hexagonal close-packed Re, substitutional Mo atom (MoRe), 1/36 substitution
functional: GGA-PBEsol
electronic DOS in a window of about ±0.4 eV centered on the Fermi energy: 0.848 states/eV per atom

Hf$_3$SnS$_8$ [P$\bar{3}$m1]
functional: rVV10
electronic DOS in a window of about ±0.4 eV centered on the Fermi energy: 0.150 states/eV per atom
maximum zone-centre vibrational frequency of the computational cell: 318.9 cm⁻¹
ΔH$_{mix}$ relative to HfS$_2$ (P$\bar{3}$m1) and SnS$_2$ (P$\bar{3}$m1): 43.83 meV per atom

Zr$_4$H$_7$O [P$\bar{4}$3m], neutral interstitial Zr (Zr$_{i}$), 24 atoms/cell
functional: LDA
electronic DOS in a window of about ±0.4 eV centered on the Fermi energy: 0.253 states/eV per atom

WTiO4 [Cm]
functional: GGA-PBEsol
electronic DOS in a window of about ±0.4 eV centered on the Fermi energy: 0.226 states/eV per atom

β-tin Si [I41/amd]
functional: vdW-DF-cx
electronic DOS in a window of about ±0.4 eV centered on the Fermi energy: 0.392 states/eV per atom

Tl$_2$VCS [P$\bar{6}$m2], P dopant on a C site (P$_{C}$), 1/7 substitution
functional: GGA-PBEsol
electronic DOS in a window of about ±0.4 eV centered on the Fermi energy: 0.492 states/eV per atom
spin polarisation in the vicinity of the Fermi level: 47.47 %
M$_{tot}$ per cell: 7.061 μB
maximum local spin moment: 0.896 μB

Sr$_2$TiNbO$_6$ [I4/m]
functional: GGA-PBE
electronic DOS in a window of about ±0.4 eV centered on the Fermi energy: 0.222 states/eV per atom

CoRuAl$_2$ [Fm$\bar{3}$m]
functional: WC
remark: doubtful
electronic DOS in a window of about ±0.4 eV centered on the Fermi energy: 0.509 states/eV per atom